| Compound | Symmetry | System | Theory | Remark | Result |
|---|---|---|---|---|---|
| NbVO5 | C2/m | - | DFT (r2SCAN) | - | calculated largest energy gap near the Fermi level 2.669 eV; calculated highest occupied to lowest unoccupied eigenvalue gap 2.669 eV |
| Sc3Pd4Ag | R-3m | - | HSE03 | - | electronic density of states near the Fermi level (within about 0.4 eV) 0.498 states/eV per atom |
| Au3Ag2In2 | C2/m | (100) slab, 9.2 Å film | SOGGA | doubtful: it includes the strain energy of another functional's geometry | surface energy 1.13 J/m2 |
| CaLa2HfO6 | P2_1/c | - | DD-r2SCANH | - | calculated largest energy gap near the Fermi level 7.368 eV; calculated highest occupied to lowest unoccupied eigenvalue gap 7.368 eV |